Computed values

r²SCAN predicts that O vacancy with 2 added F atoms near the amorphous Al2O3/amorphous SiO2 interface (1.2 angstroms inside the Al2O3 (amorphous) from interface 1) (remark: one site in one model; a nearby site is lower; a lower state of another sort isn't counted; includes a wider rearrangement of the stack; a lower structure may be missing; not checked against measurements) has a dissociation energy into 2 separate interstitial F atoms 5.1 Å into amorphous Al2O3 (positive if bound), Fermi level at the valence band maximum of amorphous Al2O3 of 3.00 eV.